Simulation summary

At the HSE06 level, BaSiO3 (space group P21/c) shows a computed energy band gap of 6.49 eV.

According to r2SCAN+rVV10, Pt₃AuBi₈ (space group R3̄, No. 148) has a lightness in the CIE L*a*b* color space of 85, a CIE a* of -2, a b* coordinate in CIELAB colour space of 0.00 and a CIE 1976 a,b chroma of 2.

At the r²SCAN level, LaEr₃S₆ (space group P2₁/m, No. 11) shows a me* of 0.71 mₑ.

According to r2SCAN+U shifted to the HSE06 gap, NiCoGeO₄ (space group P4₁22, No. 91) has a direct absorption edge (α = 1 μm⁻¹) of 4.45 eV, a computed absorption edge offset above Eg of 0.92 eV, a direct absorption edge (α = 10 μm⁻¹) of 4.79 eV, a direct-transition absorption coefficient α(589 nm) of 0.00 per μm and a η_max of an ideal 0.5 μm thick solar cell (direct transitions only) of 0.0 %.

At the r²SCAN level, Ta₆NbW₂ (space group C2/m, No. 12) shows a D(EF) with spin-orbit interaction of 0.99 per eV per atom and a cohesive energy with SOC of 7.45 eV atom⁻¹.

According to r²SCAN, La₂ScSnO (space group P4/mmm, No. 123) has an absorption cross section per particle volume (C_abs/V) for a small sphere immersed in water, 400 to 700 nm of 18 μm²/μm³ and an absorption cross section per particle volume (C_abs/V) for a small sphere immersed in water, 700 to 1350 nm of 7.8 μm²/μm³.

At the r²SCAN level, La₅In₄ (space group C2/m, No. 12) shows a n(In 5p) per atom summed over filled states of 2.2 and a barycentre of the filled part of the In 5p band referenced to the Fermi energy of -1.25 eV.

At the r2SCAN+rVV10 level, Ra₂TeS (space group R3̄m, No. 166) shows a nearest-neighbour bond length d(Ra–S) of 3.34 Å and a nearest-neighbour bond length d(Ra–Te) of 3.56 Å.